According to HSE06 ΔSCF on r2SCAN+rVV10 geometries, a C atom (bonded to H and 2 C; C-C 1.39 to 1.40 Å) of adsorbed HfCp(NMe2)3 (with a ligand detached from its metal) on bare AlN(10-10) (coverage 0.59 per nm²) (remark: not checked against measurements; partly dissociated, with a bond stretched by over 18%; at best metastable, as a reacted form is lower) has a BE(C 1s) − BE(C 1s of C bonded to H, 2 C and Hf in gaseous HfCp(NMe2)3) of -0.81 eV. According to PBEsol, the band of the antisymmetric Mo-O stretch of O bonded to Mo (one mode per cell) at the reacting site after the step O-H* + O-MoO2Cl* → (O)2MoO2* + HCl (earlier: MoO2Cl2 binds at O-H and loses Cl as HCl) on OH/H-terminated Si(100)-(2×1) (one of each per dimer, all OH on the same side of the dimer row) (1.2 nm² surface cell) (remark: not checked against measurements; the product may have lower forms; rough, from few k-points) has an IIR per cell (in-plane, x + y) of 200 km/mol. According to ωB97M-V/SMD//B3LYP-D4, the Ti–O bond-breaking reaction between OH⁻ and Ti(OH)3-OSi(OH)3 (titanium silicate in the cluster approximation) under aqueous conditions (3 additional explicit water molecules, 1 M etchant, hydrolysis) (remark: this method missed its lab check; the vibrations don't confirm a saddle; the metal has fewer neighbors than in many solids, so may react far more easily than its film; the metal may hold too few waters; ωB97M-V's barriers on metals are below measured ones; forms with a further bridge, which can be much lower, were left out) has a ΔG‡ at 25 °C (maximum rise in G from the reactants or any prior minimum) of 35.1 kJ/mol and a decadic logarithm of the Eyring–Polanyi rate per bond in s⁻¹ at 25 °C with etchant at 1 mol dm⁻³ of 6.6. According to r2SCAN+rVV10, the short-circuited HfN(111)/wz-ZnO(0001)/HfN(111) heterostructure with each electrode terminated by its Hf plane (8 cation planes thick, rock-salt HfN strained to fit the film, single domain, at the interface that the polarization points toward) (remark: not checked against measurements; an interface reacted; the film reconstructed here) has an O(film)–Hf(electrode) contacts per unit interface area of 33.3 per nm², a shortest distance from a film oxygen atom to an electrode hafnium atom of 2.17 angstrom and a mean contact distance d(O_film–Hf_electrode) of 2.17 angstrom. At the r2SCAN+rVV10 level, the band of the Si-N stretch of NH2 bonded to Hf and Si (mixed with the motion of the slab's own bonds; 5 modes per cell) at the reacting site before the step N-HfCl3* + N2H4 → N-HfCl2(NHNH2)* + HCl (earlier: HfCl4 binds at N-H and loses Cl as HCl) on β-Si3N4(0001) (NH2: 6.0 nm⁻², NH: 6.0 nm⁻²) (1.5 nm² surface cell) shows a ⟨d⟩ of the stretching bonds of 1.758 angstrom, a longitudinal interatomic force constant (Cartesian IFC) of the bond of 16.4 eV/Å² and an assigned motion's contribution to the vibrational band of 53 %. According to r2SCAN ΔSCF, an O atom (neighbours Zn at 1.95 Å (which has 4 O), In at 2.06 Å (5 O), In at 2.11 Å (6 O), Zn at 2.25 Å (4 O); 2.61 Å from the defect) at an O vacancy with one H 2.1 Å away (charge -1; as H on metal; the missing O was bonded to 2 In and 2 Zn; the metals nearest to the vacant site are Zn at 1.7 Å, In at 2.0 Å, Zn at 2.3 Å, In at 2.6 Å and Zn at 2.6 Å) in a-In-Zn-O (cation ratio In:Zn = 1:3) (remark: not checked against measurements; a learned potential made the glass; it may ionize in a larger cell; metals trap two of the electrons, and in HSE06 such forms are almost never as stable as charge +1; without the cell's charged background, about 0.2 eV higher per unit of positive charge) has an EB(O 1s) − ⟨EB(O 1s, defect-free film)⟩ of -0.06 eV. At the r2SCAN+rVV10 level, an isolated slab with 6 metal-atom layers built from bulk ferroelectric Pca21 ZrO2 in the (100) orientation (polar axis ∥ c, uncapped, 1×2 cell, Zr-site Ca doping in the first subsurface cation plane, 1 Ca and 1 O vacancy per 51 Å²) (remark: not checked against measurements; the k-mesh can miss a band edge) shows an ionisation potential of the dopant-side surface of 8.11 eV, an ionization potential on the side away from the dopants of 7.58 eV, an EEA at the dopant-side face of 4.12 eV, an electron affinity of the far surface of 3.59 eV and a computed bandgap (counting any surface states) of 3.99 eV. According to HSE06 on r2SCAN geometries, an O atom (bonded to 2 Ga and 1 Zn; 3.55 Å from the defect) at an O vacancy holding two H (charge +2; as one H on metal and a hydroxyl; the missing O was bonded to 3 Ga; nearest metals Ga at 1.9 Å, Ga at 2.0 Å, Ga at 2.1 Å, Zn at 3.0 Å and Ga at 3.1 Å) in amorphous Ga-Zn oxide (Ga:Zn = 5:1) (remark: such values missed their lab check; a learned potential made the glass; the sign means little, as η is near 1) has an oxygen-17 quadrupolar coupling C_Q of 4.71 MHz. At the PW6B95-D3(BJ)//ωB97X-D3(BJ) level, the reactant-side complex (gas-phase ligand exchange, WBr5 + Al(CH3)3 → W(CH3)Br4 + Al(CH3)2Br) (S = 1/2) (remark: not checked against measurements; strong spin-orbit coupling is left out) shows an enthalpy change from the free reactants at 298 K of -38.1 kJ/mol. According to r2SCAN ΔSCF on r2SCAN+rVV10 geometries, a surface Ga atom (bonded to 3 N, and to F of the adsorbate; 0.2 Å below the adsorbate-free surface's top heavy atom) beside reacted hexafluoroacetylacetone (enol) (split into C5HF6O2 (on Ga and N) and H (on N)) on clean (10-10) surface of GaN (at a coverage of 1.01/nm²) (remark: its lab check passed, but had no case like this; its calibration, in a metal, may not carry over; other products may be lower) has a Ga 2p3/2 binding energy (referenced to the vacuum level of the adsorbate-free surface, calibrated to one measured line) of 1122.96 eV. According to HISS + transition-state theory with a kT/h prefactor, an O vacancy near the SiO2/Si(001) interface (model 3) (0.9 Å into the Si from interface 1, total charge +1, reaction: Si-H-Si → Si-Si + H on a nearby anion) (remark: one path at one site in one model; not checked against measurements) has an order of magnitude, log10(k/s⁻¹), of the forward rate with zero-point vibrational energy correction at 125 °C of -11.9, an order of magnitude, log10(k/s⁻¹), of the forward rate with zero-point vibrational energy correction at 400 °C of -1.5, a log10 of the ZPE-corrected reverse rate constant in s⁻¹ at 125 °C of 0.2 and a log10 of the ZPE-corrected reverse rate constant in s⁻¹ at 400 °C of 5.6. According to HSE06, a pair made of a Ti-for-Si substitution and a Mg-for-Si substitution in 4H-SiC (4H polytype, charge -1, spin 1/2, on the quasi-cubic site of Si and the quasi-cubic site of Si, about C1 symmetry, nucleus: Ti with 4 C at 1.92 to 2.03 Å, part of the defect, 4.97 Å from the atom with the most spin) (remark: transition-metal guests' couplings missed their lab check; the orbital term is left out, and may be large) has a ⁴⁷Ti anisotropic hyperfine coupling b (A∥ = a + 2b) of 0.51 MHz. According to ωB97M-V/SMD//B3LYP-D4 with 12 explicit outer waters, the formation of [Ge(C2H3NO2)(OH)3]⁻ and 2 H2O from [Ge(OH)5]⁻ and C2H5NO2 in water (ligand, in any protonation state: acetohydroxamate) (remark: not checked against measurements, and ωB97M-V/SMD's mean absolute error on binding constants is 2.5 log units) has a decimal logarithm of the equilibrium constant K at 25 °C of 5.3 and a ΔG°_rxn(25 °C) of -30.3 kJ/mol. At the r2SCAN+rVV10 level, the band of the O-H stretch of OH bonded to Hf (the 2nd highest in wavenumber of 3 such; one mode per cell) at the reacting site before the step Hf-O-H* + ZnEt2 → Hf-O-ZnEt* + C2H6 (earlier: HfCl4 binds at O-H and loses Cl as HCl, then H2O replaces the grafted group's Cl with OH, releasing HCl (three times)) on α-cristobalite SiO2(101) slab bearing 4.9 single silanols (≡Si-OH) per square nanometer of surface (1.6 nm² surface cell) (remark: not checked against measurements) shows an IR intensity per cell with the field normal to the surface of 0.3 km/mol. At the rev-vdW-DF2 on r2SCAN+rVV10 geometries level, the reaction Se-Se + HBr → Se-Br + H-Se of one molecule with one Se-Se bond in glassy GeSe2 (at one typical 2.35 Å bond, attacked Se bonded to 1 Se and 1 Ge, leaving Se bonded to 1 Se and 1 Ge at 91° to the bond) (remark: not checked against measurements; a learned potential made the glass; includes a lasting rearrangement of the glass) shows an energy of the unreacted molecule adjacent to the bond vs. the isolated molecule and guest-free glass of -0.36 eV. At the HSE06 ΔSCF on r2SCAN geometries level, a N vacancy defect in sinoite (Si2N2O) (charge +3, atom: O with 3 Si at 1.76 to 1.93 Å, 4.6 Å from the defect) (remark: such values missed their lab check; metastable, as the same atoms form a lower defect; a lower, rearranged state exists) shows an O 1s binding energy shift with respect to the pristine bulk of 2.78 eV.